Simulation summary

## amorphous HfO2 on amorphous InGaZn4O7, added Al atom (bonded to 4 O at 1.74 to 1.82 Å; 2.3 Å into the amorphous InGaZn4O7 from the interface) at Al on Zn's site with added H (charge +2; 3.6 Å into the amorphous InGaZn4O7 from the interface) in a stack
PBEsol ΔSCF on HSE06 geometries results
remark: atoms' shifts narrowly missed their lab check; one small model of the interface
core-level Al 2p binding energy (from the valence band maximum of amorphous InGaZn4O7, calibrated to one measured line): 72.92 eV